Simulation summary

crystal	space group	case	theory	remark	result
copper (Cu)	Fm-3m, cubic	B_i–P_Cu defect pair, 108-site supercell	PBEsol on rescaled r²SCAN geometries	not checked against measurements; the lone B has another site of nearly the same energy	binding energy E_b in the most energetically favorable arrangement identified (positive values indicate attraction) 0.403 eV
aluminum (Al)	Fm-3m, cubic	substitutional-interstitial Ti-N pair (Ti on the Al site), 108-site supercell, 4.34 Å apart, sharing 1 host neighbour, N beside 4 Al	PBEsol on rescaled r²SCAN geometries	not checked against measurements; takes r2SCAN's k-mesh correction, which is too large for this functional; the interaction reaches far, so further shells and periodic images may matter	E_bind (> 0 attractive, < 0 repulsive) 0.143 eV